DFT results

With PBEsol, we obtain for tetragonal Mn2IrPtSn2 (P-4m2) a volume per atom of 18.8 A^3/atom.
With r2SCAN, we obtain for tetragonal V2Fe2PtNi3 (I4mm) a volume per atom of 12.1 A^3/atom.
With r2SCAN, we obtain for HfTi2V2N5 (I4/mmm) a volume per atom of 9.7 A^3/atom.
Calculations on monoclinic Ba3Sr3Ir3Al2Ga (Cm) with PBEsol yield a volume per atom of 33.5 A^3/atom.